Simulation summary

formula, case, theory, remark, k∥-conserving fraction of electron reflection, probability of electron reflection into another band
Ru(0001) surface of hcp Ru with one chemisorbed O atom per cell, surface area per cell: 101 Å², DFT-r2SCAN, not checked against measurements, 0.65, 0.30
thin melt-and-quench SiO2 overlayer on the (100) surface of bcc Mo, "40×10¹⁴ atoms/cm² in the layer, 2-sample average, 159 Å² lateral cell", DFT-r2SCAN, not checked against measurements; a learned potential made the layer; the bare face reconstructs in this cell, 0.47, 0.43
fcc Rh(100) with one adsorbed Si atom per cell, 116 Å² surface cell, DFT-r2SCAN, not checked against measurements, 0.73, 0.31
D022 Al3Hf(112) with one adsorbed F atom per cell, surface area per cell: 116 Å², DFT-r2SCAN, not checked against measurements, 0.67, 0.23
TiN/PtSi(010) interface with a thin melt-quenched TiN layer on MnP-type PtSi, "43×10¹⁴ atoms/cm² in the layer, 2-sample average, 134 Å² lateral cell", DFT-r2SCAN, "not checked against measurements; a learned potential made the layer; so thin a layer can crystallize, which makes the result depend on the cell", 0.36, 0.56
fcc Cu(100) slab with one Ta adsorbate atom per surface supercell, surface area per cell: 102 Å², DFT-r2SCAN, not checked against measurements, 0.31, 0.00
Al-terminated L12 Al3Sc(100) under a thin melt-quenched SiO2 layer, "38×10¹⁴ atoms/cm² in the layer, 2-sample average, 134 Å² lateral cell", DFT-r2SCAN, not checked against measurements; a learned potential made the layer, 0.39, 0.34
"atomically rough CsCl-structured RuAl(110) (self-adatom coverage 0.75 ML, random lattice sites)", "averaged over 2 independent structures, in-plane cell area 101 Å²", DFT-r2SCAN, not checked against measurements, 0.35, 0.44
CsCl-type RuSi(110) roughened by a half-monolayer strip of its own atoms between two straight steps, "steps about 12.4 Å apart, 72 Å² surface cell", DFT-r2SCAN, not checked against measurements, 0.62, 0.20
hcp Ru(0001) surface covered by a thin SiO2 layer quenched from the melt, "38×10¹⁴ atoms/cm² in the layer, 2-sample average, 101 Å² lateral cell", DFT-r2SCAN, not checked against measurements; a learned potential made the layer, 0.59, 0.35
CsCl-type NiAl(100) (Al-term.) + 1 Ti(ads) per cell, surface area per cell: 131 Å², DFT-r2SCAN, not checked against measurements, 0.64, 0.05
single H adatom per surface supercell on Al-terminated θ-phase CuAl2(001), surface area per cell: 144 Å², DFT-r2SCAN, not checked against measurements, 0.96, 0.15
D019 Al3Y(0001) with one adsorbed H atom per cell, surface area per cell: 137 Å², DFT-r2SCAN, not checked against measurements, 0.70, 0.29
Pd/Si-terminated Fe2P-type Pd2Si(0001) roughened by 0.5 monolayer of its own atoms on random lattice sites, "mean of 2 samples, cut with its top layer 1.75 Å above the next (Pd/Si) layer, termination variant 1, 145 Å² surface cell", DFT-r2SCAN, not checked against measurements, 0.46, 0.45
"annealed Cl adlayer on CsCl-type RhAl(110), randomly deposited, areal density 4.0 atoms/nm²", "averaged over 2 independent structures, in-plane cell area 100 Å²", DFT-r2SCAN, not checked against measurements; a wider cell would probably scatter more, 0.77, 0.17
P-3m1 Pt2Al3(01-12) roughened by a half-monolayer strip of its own atoms between two straight steps, "step spacing ≈ 17.9 Å, surface cell area 151 Å²", DFT-r2SCAN, not checked against measurements, 0.37, 0.43
Al-terminated CsCl-type NiAl(111) under a thin melt-quenched SiO2 layer, "layer of 40 atoms per nm², mean of 2 samples, 128 Å² surface cell", DFT-r2SCAN, not checked against measurements; a learned potential made the layer, 0.34, 0.15
fcc Rh(100) surface covered by a thin TiN layer quenched from the melt, "43×10¹⁴ atoms/cm² in the layer, 2-sample average, 116 Å² lateral cell", DFT-r2SCAN, "not checked against measurements; a learned potential made the layer; so thin a layer can crystallize, which makes the result depend on the cell", 0.44, 0.42
"L12 Al3Lu(111) with 8.3 O atoms per nm², deposited at random and annealed", "averaged over 2 independent structures, in-plane cell area 120 Å²", DFT-r2SCAN, not checked against measurements, 0.37, 0.41
"C54 TiSi2(001) with 15.9 O atoms per nm², deposited at random and annealed", "mean of 2 samples, 157 Å² surface cell, with a the shortest axis and c the longest", DFT-r2SCAN, not checked against measurements; the bare face reconstructs in this cell, 0.37, 0.51
fluorite AuAl2(110) under a thin melt-quenched SiO2 layer, "39×10¹⁴ atoms/cm² in the layer, 2-sample average, 153 Å² lateral cell", DFT-r2SCAN, not checked against measurements; a learned potential made the layer; the bare face reconstructs in this cell, 0.34, 0.49
IrAl(110) (CsCl structure type) with a single Ir atom adsorbed per surface supercell, surface area per cell: 101 Å², DFT-r2SCAN, not checked against measurements; a wider cell would probably scatter more, 0.94, 0.05
Al2O3/ScAl(110) interface with a thin melt-quenched Al2O3 layer on CsCl-type ScAl, "51×10¹⁴ atoms/cm² in the layer, 2-sample average, 128 Å² lateral cell", DFT-r2SCAN, not checked against measurements; a learned potential made the layer; the bare face reconstructs in this cell, 0.65, 0.19
"L12 Al3Li(111) with 8.1 O atoms per nm², deposited at random and annealed", "averaged over 2 independent structures, in-plane cell area 111 Å²", DFT-r2SCAN, not checked against measurements, 0.43, 0.48
fcc Ir(111) with one adsorbed Cl atom per cell, 102 Å² surface cell, DFT-r2SCAN, not checked against measurements, 0.76, 0.44
fcc Ir(110) surface covered by a thin IrO2 layer quenched from the melt, "43×10¹⁴ atoms/cm² in the layer, 2-sample average, 125 Å² lateral cell", DFT-r2SCAN, not checked against measurements; a learned potential made the layer, 0.34, 0.46
Pmmn Cu3Al(100) with one adsorbed C atom per cell, "92 Å² surface cell, with the a axis shorter than b", DFT-r2SCAN, not checked against measurements, 0.61, 0.41
fcc Cu(100) surface covered by a thin TaN layer quenched from the melt, "45×10¹⁴ atoms/cm² in the layer, 2-sample average, 102 Å² lateral cell", DFT-r2SCAN, not checked against measurements; a learned potential made the layer, 0.16, 0.00
bcc Mo(110) with one adsorbed N atom per cell, 112 Å² surface cell, DFT-r2SCAN, not checked against measurements, 0.69, 0.23
fcc Cu(110) under a thin melt-quenched Al2O3 layer, "layer of 51 atoms per nm², mean of 2 samples, 108 Å² surface cell", DFT-r2SCAN, not checked against measurements; a learned potential made the layer, 0.46, 0.00